DFT results

r2SCAN run on CaTa2(BO3)4 (P-1) finished: crystallographic density Dx = 4.80 g cm⁻³, decomposition energy (negative if stable) = 73 meV/atom, cohesive energy (E_coh) = 6.91 eV atom⁻¹
r2SCAN run on La₂SF₄ (No. 166) finished: crystallographic density Dx = 5.65 g cm⁻³, decomposition energy (negative if stable) = 0 meV/atom, cohesive energy (E_coh) = 6.11 eV atom⁻¹
r2SCAN run on Na₂Hg₃SnBi₄ (No. 8) finished: crystallographic density Dx = 8.29 g cm⁻³, decomposition energy (negative if stable) = 90 meV/atom, cohesive energy (E_coh) = 1.67 eV atom⁻¹, total DOS at the Fermi energy = 0.16 per eV per atom
r2SCAN run on Cd₃ZnGe₄O₁₂ (No. 88) finished: crystallographic density Dx = 6.40 g cm⁻³, decomposition energy (negative if stable) = 3 meV/atom, cohesive energy (E_coh) = 4.39 eV atom⁻¹
r2SCAN run on Ni₃Si₇P₁₀ (No. 1), spin-paired calculation finished: crystallographic density Dx = 3.29 g cm⁻³, cohesive energy (E_coh) = 4.32 eV atom⁻¹, total DOS at the Fermi energy = 0.204 per eV per atom
r2SCAN+rVV10 run on NH₄InBr₂ (No. 115) finished: crystallographic density Dx = 3.92 g cm⁻³, decomposition energy (negative if stable) = 14 meV/atom, cohesive energy (E_coh) = 3.09 eV atom⁻¹
r2SCAN run on ThPS (No. 74) finished: crystallographic density Dx = 7.56 g cm⁻³, decomposition energy (negative if stable) = 27 meV/atom, cohesive energy (E_coh) = 5.86 eV atom⁻¹, total DOS at the Fermi energy = 0.35 per eV per atom
PBEsol run on CaMg₃In₄ (No. 123) finished: crystallographic density Dx = 5.07 g cm⁻³, total DOS at the Fermi energy = 0.42 per eV per atom
PBEsol run on Ag6CdZn (Fm-3m) finished: crystallographic density Dx = 10.28 g cm⁻³, total DOS at the Fermi energy = 0.26 per eV per atom
r2SCAN run on ordered Sr₀.₅Ca₀.₅Pd (No. 225) finished: crystallographic density Dx = 6.01 g cm⁻³, decomposition energy (negative if stable) = 70 meV/atom, cohesive energy (E_coh) = 3.59 eV atom⁻¹, total DOS at the Fermi energy = 0.34 per eV per atom
r2SCAN+rVV10 run on Rb₂CuVS₄ (No. 70) finished: crystallographic density Dx = 3.32 g cm⁻³, decomposition energy (negative if stable) = -22 meV/atom, cohesive energy (E_coh) = 4.09 eV atom⁻¹
r2SCAN+rVV10 run on Cs₂PbSnF₆ (No. 146) finished: crystallographic density Dx = 5.47 g cm⁻³, decomposition energy (negative if stable) = 51 meV/atom, cohesive energy (E_coh) = 4.06 eV atom⁻¹